Computed values

Task: estimate the ωB97X-D3(BJ) result for gaseous Ga(CH3)2Br.
Answer: μ_tot 2.99 D

Q: What does ωB97X-D3(BJ) give for gaseous WO(OH)3Cl?
A: The μ_tot is 3.22 D.

Q: What does ωB97X-D3(BJ) give for gaseous Ta(CH3N(CH3)NH)((CH3)3CN)(N(CH3)2)2?
A: The μ_tot is 3.26 D.

Task: estimate the ωB97X-D3(BJ) result for gaseous Mo(CH3N(CH3)NH)F4.
Answer: μ_tot 5.80 D